DFT results

Compound  Case  Method  Remark  Bader charge on C in the ground state [e]  Atoms-in-molecules (AIM) charge on C with the core vacancy present and its charge counted [e]  Bader electrons gained by the adsorbate upon core-hole creation (overestimates the charge transfer)  Peak-to-peak variation of the initial-state carbon 1s shift among like atoms [eV]
low-cristobalite SiO2(101) covered with NH2 at an areal density of 4.9 nm⁻²  C atom (in C6H18N3Zr; bonded to 3 H and N; one of 6 alike) of the adsorbed product of the step N-H* + Zr(NMe2)4 → N-Zr(NMe2)3* + HNMe2, θ = 0.61 nm⁻²  r2SCAN on r2SCAN+rVV10 geometries  one of several forms of this termination; the surface is metastable, as it has a lower form; the product may have lower forms  0.37  -0.77  0.09  0.26
clean Si(111)(2×2), adatom–rest-atom model  C atom (in C3H9Si; bonded to 3 H and Si; one of 3 alike) of reacted SiMe3Cl (split into C3H9Si (on Si) and Cl (on Si)), θ = 0.65 nm⁻²  r2SCAN on r2SCAN+rVV10 geometries  the real surface's full reconstruction is left out; other products may be lower  -0.74  -1.43  0.48  0.06